Computed values

At the rev-vdW-DF2 level, Rh self-diffusion along the coincidence interface of Rh(111) with two sheets of graphene (matched at 13:16 surface cells, rotated by 13.9°, graphene strained by -1.6% and -1.6%) (remark: the same calculation in r2SCAN missed its lab check; an idealized interface) shows a vacancy migration barrier along [-101] (Rh vacancy) of 1.40 eV, a vacancy migration barrier along [1-21] (Rh vacancy) of 1.40 eV, a Rh self-interstitial migration energy along [-101] of 0.80 eV and a Rh self-interstitial migration energy along [1-21] of 0.80 eV.